## MoW2 (space group #164)
PET-OMAD-S (machine-learned potential) results
formation energy: 0.00 eV/atom

## Ga2BC2 (space group #139)
r²SCAN+SOC results
formation energy: 0.65 eV/atom

## rutile GeO2 (space group #136)
DFT-PBEsol results
formation energy: -1.65 eV/atom
measured: formation enthalpy -138.66 kcal/mol, or -2.0043 eV/atom (tetragonal, 298 K, fluorine bomb calorimetry)

## Sr2MnS4 (space group I4/mmm)
PET-OMat-S (machine-learned potential) results
formation energy: -1.34 eV/atom